First-principles data

Bi2I4O13 (P212121, orthorhombic) (r²SCAN-relaxed geometry) was studied in G0W0 from r²SCAN, plus r²SCAN's shift by spin-orbit coupling, where its theoretical minimum direct energy gap equals 4.65 eV.
spinel-type K2Zn(CN)4 was studied in HSE06+D3, where its theoretical minimum direct energy gap equals 7.92 eV.
Within G0W0 from r²SCAN, plus r²SCAN's shift by spin-orbit coupling, Cs2HgSn3S8 (P212121, orthorhombic) (r2SCAN+rVV10 optimized structure) is found to have a theoretical minimum direct energy gap of 3.08 eV. Experimentally, Cs2HgSn3S8 (P212121) has a band gap of 2.72 eV (orthorhombic).
dimorphite (As4S3) (Pnma) was studied in HSE06+D3, where its theoretical minimum direct energy gap equals 2.52 eV.
perovskite KNiF3 (Pm-3m) was studied in revTPSS, where its theoretical minimum direct energy gap equals 2.17 eV. Measurements on it find a band gap of 6.2 eV (cubic perovskite, approximate value).
Within G0W0 from r²SCAN, rhombohedral B4C (r²SCAN-relaxed geometry) is found to have a theoretical minimum direct energy gap of 2.68 eV. As measured, it has a band gap of 2.1 eV (rhombohedral, 298 K, listed as direct).
Within r2SCAN, Tl4CdI6 (P4/mnc) is found to have a theoretical minimum direct energy gap of 2.51 eV. As measured, Tl4CdI6 (P4/mnc) has a band gap of 2.8 eV (direct).
orthorhombic YF3 (Pnma, orthorhombic) was studied in PBEsol, where its theoretical minimum direct energy gap equals 7.88 eV.